First-principles data

Within HSE12s, a molybdenum-for-tungsten substitution (Mo_W) in HfWRuC (P6̄m2) (1 out of 8) is found to have a density of states within about 0.4 eV of the Fermi energy of 0.419 states/eV per atom.